{"formula": "Pd", "sg": "Fm-3m", "case": "neutral H interstitial, 27-atom cell", "xc": "DFT-r2SCAN", "remark": "doubtful: the average over energy may be far from the value at the Fermi level itself, and can even change the other way", "near-Fermi-level density of states (DOS, window half-width ≈ 0.4 eV) [states/eV per atom]": 1.412}
{"formula": "ordered Ta0.75Nb0.25SiC2", "sg": "No. 156", "case": "neutral missing Ta atom (site 1 of 3), 48-atom cell", "xc": "DFT-r2SCAN", "near-Fermi-level density of states (DOS, window half-width ≈ 0.4 eV) [states/eV per atom]": 0.234}
{"formula": "B4PN3", "sg": "No. 221", "xc": "DFT-PBE", "remark": "doubtful", "near-Fermi-level density of states (DOS, window half-width ≈ 0.4 eV) [states/eV per atom]": 0.270}
{"formula": "TaSiC2", "sg": "No. 156", "xc": "r2SCAN+D3(BJ)-ATM", "remark": "doubtful", "near-Fermi-level density of states (DOS, window half-width ≈ 0.4 eV) [states/eV per atom]": 0.165}
{"formula": "Hf2ZrSe4Te2", "sg": "No. 12", "xc": "DFT (LDA)", "near-Fermi-level density of states (DOS, window half-width ≈ 0.4 eV) [states/eV per atom]": 0.228}
{"formula": "epsilon-Au3In", "xc": "DFT-PBE", "near-Fermi-level density of states (DOS, window half-width ≈ 0.4 eV) [states/eV per atom]": 0.309}
{"formula": "Zr4C3N", "sg": "R-3m", "xc": "DFT-r2SCAN", "near-Fermi-level density of states (DOS, window half-width ≈ 0.4 eV) [states/eV per atom]": 0.159}
{"formula": "Ba7Ga4As9", "sg": "No. 59", "xc": "AM05", "near-Fermi-level density of states (DOS, window half-width ≈ 0.4 eV) [states/eV per atom]": 0.079}
{"formula": "FePtNi6", "sg": "No. 123", "xc": "DFT-PBEsol", "near-Fermi-level density of states (DOS, window half-width ≈ 0.4 eV) [states/eV per atom]": 1.190, "spin polarization near the Fermi level [%]": -48.70, "largest local spin magnetic moment μ_spin [μ_B]": 2.799}
{"formula": "Ru2Pt", "sg": "No. 71", "case": "Ni incorporated on the Ru sublattice, 1 in 18", "xc": "DFT-PBE", "near-Fermi-level density of states (DOS, window half-width ≈ 0.4 eV) [states/eV per atom]": 1.006}
{"formula": "Co2Ni3Si10", "sg": "No. 12", "case": "neutral missing Co atom, 45-atom cell", "xc": "DFT-PBE", "near-Fermi-level density of states (DOS, window half-width ≈ 0.4 eV) [states/eV per atom]": 0.238}
{"formula": "ordered Na0.5Li0.5Ga4", "sg": "No. 12", "xc": "DFT-PBE", "near-Fermi-level density of states (DOS, window half-width ≈ 0.4 eV) [states/eV per atom]": 0.218}
{"formula": "WNbTe4", "case": "neutral missing Nb atom in a sheet, 36-atom cell", "xc": "DFT-PBEsol", "near-Fermi-level density of states (DOS, window half-width ≈ 0.4 eV) [states/eV per atom]": 0.540}
{"formula": "titanium(III) phosphate", "sg": "No. 63", "xc": "DFT-PBEsol", "remark": "doubtful", "near-Fermi-level density of states (DOS, window half-width ≈ 0.4 eV) [states/eV per atom]": 0.267}
{"formula": "Mg3CuO4", "sg": "Pm-3m", "case": "neutral Cu vacancy, 32-atom cell", "xc": "AM05", "near-Fermi-level density of states (DOS, window half-width ≈ 0.4 eV) [states/eV per atom]": 0.162}
{"formula": "Ga6N3P2As", "sg": "No. 1", "case": "neutral missing Ga atom (site 1 of 6), 24-atom cell", "xc": "DFT-PBE", "near-Fermi-level density of states (DOS, window half-width ≈ 0.4 eV) [states/eV per atom]": 0.206}